TaTiCo3Cu (R3m), +1.6% uniaxial strain along [0001] by hybrid DFT (HSE06) => density of states within about 0.2 eV of the Fermi energy 0.608 states/eV per atom, strain energy per atom 3.125 meV per atom, uniaxial stress (tension positive) 4.813 GPa
ZnSnBi2 (Pmmn), +1% uniaxial strain along [001] by hybrid DFT (HSE06) => density of states within about 0.2 eV of the Fermi energy 0.386 states/eV per atom
TaMo2Se2Te4 (P3m1) by rev-vdW-DF2 => density of states within about 0.2 eV of the Fermi energy 0.422 states/eV per atom
TiIn7 (Fm-3m) by hybrid DFT (HSE06) => density of states within about 0.2 eV of the Fermi energy 0.615 states/eV per atom, C11 75.43 GPa, C12 47.05 GPa
PdIrSi2 (P4mm) by hybrid DFT (HSE06) => density of states within about 0.2 eV of the Fermi energy 0.240 states/eV per atom, average electron speed at the Fermi level 7.428 10⁵ m/s
Ta3Cu (Cmmm), at 8 GPa by MGGAC => density of states within about 0.2 eV of the Fermi energy 0.809 states/eV per atom, average electron speed at the Fermi level 4.393 10⁵ m/s
MgLa3O (Pm-3m), -1% uniaxial strain along [001] by DFT (PBEsol) => density of states within about 0.2 eV of the Fermi energy 0.765 states/eV per atom, strain energy per atom 0.757 meV per atom, uniaxial stress (tension positive) -0.924 GPa
Hf4NbCN4 (R3m), on the lattice of Ti4NbCN4 by DFT (PBEsol) => density of states within about 0.2 eV of the Fermi energy 0.248 states/eV per atom
GeSi5C2 (Pm) by DFT (PBEsol) (remark: doubtful: the k-mesh, or the interpolation on it, may be too coarse) => density of states within about 0.2 eV of the Fermi energy 0.204 states/eV per atom
TiAsTe4 (P2/m) by rVV10 => density of states within about 0.2 eV of the Fermi energy 0.507 states/eV per atom
WCo (Pm-3m) by MGGAC (remark: not the ground state) => density of states within about 0.2 eV of the Fermi energy 0.637 states/eV per atom, average electron speed at the Fermi level 5.056 10⁵ m/s, spin polarization around the Fermi energy 14.82 %, maximum spin magnetic moment on a single atom 1.872 Bohr magnetons
CoTi2Te4 (C2/m) by DFT (PBEsol) => density of states within about 0.2 eV of the Fermi energy 0.712 states/eV per atom
Ti2CrRu (Fm-3m) by WC => density of states within about 0.2 eV of the Fermi energy 1.008 states/eV per atom, average electron speed at the Fermi level 3.415 10⁵ m/s, spin polarization around the Fermi energy -71.27 %, maximum spin magnetic moment on a single atom 1.738 Bohr magnetons
MoPd3Si5 (P3m1) by AM05 => density of states within about 0.2 eV of the Fermi energy 0.476 states/eV per atom
Mn3Sn (Pm-3n) by WC (remark: not the ground state) => density of states within about 0.2 eV of the Fermi energy 0.808 states/eV per atom, spin polarization around the Fermi energy -46.01 %, maximum spin magnetic moment on a single atom 3.585 Bohr magnetons [expt.: Mn3Sn (phase not stated): ordered moment 3 μB (for Mn, approximate, non-collinear 120 degree order)]
MnNi5 (P-62m) by BLYP+SOC => density of states within about 0.2 eV of the Fermi energy 1.400 states/eV per atom, maximum spin magnetic moment on a single atom 2.952 Bohr magnetons, largest orbital moment magnitude on any atom 0.044 Bohr magnetons